Calculations on V12Co3Ni in Pmmm, no. 47 with r²SCAN yield a states at the Fermi level of 0.72 per eV per atom.

Calculations on Cu2Au4Zn in I4/mmm with r²SCAN yield a states at the Fermi level of 0.23 per eV per atom.

With r²SCAN, we obtain for UAl2Si in P4/mmm a states at the Fermi level of 0.53 per eV per atom.

Calculations on Rb2K2Hg2O in C2/m, no. 12 with r²SCAN yield a states at the Fermi level of 0.28 per eV per atom.

With r²SCAN, we obtain for SnSiP3 in Pnma, no. 62 a states at the Fermi level of 0.25 per eV per atom.

Calculations on Mg2InBi in P21/m with r2SCAN+rVV10 yield a states at the Fermi level of 0.28 per eV per atom.

With r²SCAN, we obtain for La3IrIn in Cmmm, no. 65 a states at the Fermi level of 0.61 per eV per atom.

With r²SCAN, we obtain for TaNb2In in Cmmm, no. 65 a states at the Fermi level of 0.83 per eV per atom.

With r²SCAN, we obtain for Y2Rh3Al9 in C2/c, no. 15 a states at the Fermi level of 0.33 per eV per atom.

With r²SCAN, we obtain for La6CoNiAg2 in R-3, no. 148 a states at the Fermi level of 1.06 per eV per atom.

Calculations on Ba2Pd4Sb3P in P-4m2, no. 115 with r²SCAN yield a states at the Fermi level of 0.54 per eV per atom.

Calculations on CuAu14Si in Amm2, no. 38 with r²SCAN yield a states at the Fermi level of 0.30 per eV per atom.

With r²SCAN, we obtain for HfRu5Ga4 in P4/mmm, no. 123 a states at the Fermi level of 0.65 per eV per atom.

Calculations on Y2IrSn4 in Amm2, no. 38 with r²SCAN yield a states at the Fermi level of 0.45 per eV per atom.

Calculations on Y2TiMnSi2 in P-4m2, no. 115 with r²SCAN yield a states at the Fermi level of 0.44 per eV per atom.

With r²SCAN, we obtain for triiron aluminide (Fe3Al) in P6_3/mmc, no. 194 a states at the Fermi level of 0.46 per eV per atom.

Calculations on GdGa2 in P6/mmm, no. 191 with r²SCAN yield a states at the Fermi level of 0.36 per eV per atom.

With r2SCAN+rVV10, we obtain for LiCuUTe3 in P2_1/m, no. 11 a states at the Fermi level of 0.23 per eV per atom.

With r²SCAN, we obtain for 6H-CaAlSi a states at the Fermi level of 0.32 per eV per atom.

With r²SCAN, we obtain for V3NiRh4 in Pmma, no. 51 a states at the Fermi level of 0.74 per eV per atom.

With r²SCAN, we obtain for CaHf5N6 in C2/m, no. 12 a states at the Fermi level of 0.24 per eV per atom.

Calculations on BaRuAl3 in Pm-3m, no. 221 with r²SCAN yield a states at the Fermi level of 0.37 per eV per atom.

Calculations on YScTeSe in R3m with r²SCAN yield a states at the Fermi level of 0.13 per eV per atom.

With r²SCAN, we obtain for YFeRhGe2 in I-4m2, no. 119 a states at the Fermi level of 0.36 per eV per atom.